The (110) surface of Li2CaI4 (space group C2/m) (13.0 Å slab) was studied in LAK, where its ionisation energy equals 6.7 eV.
Within DFT-LDA, tellurium incorporated on the selenium sublattice (Te_Se) in a sheet of MgPSe3 (1 out of 24) is found to have an ionisation energy of 6.0 eV.
The (010) surface of PbGe2F6 (space group C2/m) (6.9 Å slab) was studied in HISS+SOC (remark: doubtful: the cells may differ in a second way, such as a distortion that only some of them made, so their differences needn't come from the stated change), where its ionisation energy equals 8.1 eV.
Within OFR2, the (110) surface of Ta2SnO6 (space group C2/m) (14.1 Å slab) is found to have an ionisation energy of 5.5 eV.
The (010) surface of HgZn2Se3 (space group Cc) (12.3 Å film) was studied in DFT-LDA, where its ionisation energy equals 5.7 eV.
The (11-20) surface of ordered In0.5GaAl0.5O3 (space group R-3) (10.3 Å slab) was studied in HSE03, where its ionisation energy equals 8.2 eV.
A 2D sheet of ZrP2O6F2 (space group P-3m1) (3-layer slab) was studied in DFT-LDA, where its ionisation energy equals 8.2 eV.
The (110) surface of BaCaZnAs2 (space group Cmc2_1) (4.2 Å slab) was studied in TM, where its ionisation energy equals 3.3 eV.
The (010) surface of LiC2HO2 (space group P-1) (14.1 Å slab) was studied in SCAN, where its ionisation energy equals 6.7 eV.
Within DFT-LDA, the (010) surface of Zr2NiS4 (space group Cm) (5.5 Å slab) is found to have an ionisation energy of 4.7 eV.
Within HSE06 hybrid DFT, the (001) surface of Li2O (space group Pnma) (11.7 Å slab) is found to have an ionisation energy of 4.7 eV.
Within OFR2, the (010) surface of RbNa2Bi (space group Pmmn) (10.8 Å slab) is found to have an ionisation energy of 2.8 eV.